DFT results

formula & system & theory & remark & ΔH_298 with respect to the isolated reactants [kJ mol⁻¹] \\
\hline
the reactant complex of the gas-phase reaction Ru(chd)(CO)2 + B(OH)(OSiH3)2 → RuH(OB(OSiH3)2)(chd)(CO)2 & singlet; second reactant: a molecular model of boron's hydroxyl; surface modeled: silica; chd: 1,3-cyclohexadiene & PW6B95-D3(BJ)//ωB97X-D3(BJ) & not checked against measurements & -55.0 \\
the reactant complex of the gas-phase oxidative addition Ru(dmbd)(CO)2 + HCl → RuH(dmbd)Cl(CO)2 & singlet; dmbd: 2,3-dimethylbutadiene & ωB97M-V//ωB97X-D3(BJ) & not checked against measurements & -45.2 \\